| Formula | Symmetry | Case | Method | E$_{vac}$ − E$_{CBM}$ [eV] |
|---|---|---|---|---|
| KCNSe | P2$_{1}$/c | (010) facet, d$_{slab}$ = 3.7 Å | r2SCAN+D3(BJ)-ATM | 1.21 |